{"formula": "Ga4Pd3Y", "sg": "P4/mmm", "case": "Ag_Pd (8-fold site), with 16.7% silver", "xc": "optB86b-vdW", "density of states within about 0.4 eV of the Fermi level [states/eV per atom]": 0.465}
{"formula": "CrIrTi2", "sg": "P4/mmm", "xc": "DFT-PBEsol", "density of states within about 0.4 eV of the Fermi level [states/eV per atom]": 0.827, "shear modulus (Hill average) [GPa]": 102.1, "Young's modulus (Hill average) [GPa]": 265.3, "elastic constant C11 [GPa]": 343.3, "elastic constant C12 [GPa]": 164.0, "elastic constant C13 [GPa]": 146.1}